Within HSE, an interstitial vanadium atom in diamond cubic Si [Fd3̄m, no. 227] (at the lowest point of the migration energy curve) (remark: the same calculation in r2SCAN missed its lab check) is found to have an isotropic principal value of the elastic dipole (positive if it expands the crystal) (charge +2, Fermi level at the valence band top) of 5.2 eV.

A substitutional aluminum impurity at the magnesium site in cubic MgO (magnesium oxide) [Fm3̄m, no. 225] (lowest-energy configuration for each charge state) was studied in r²SCAN (remark: not checked against measurements), where its isotropic principal value of the elastic dipole (positive if it expands the crystal) (charge +1, Fermi level at the valence band top) equals -3.4 eV.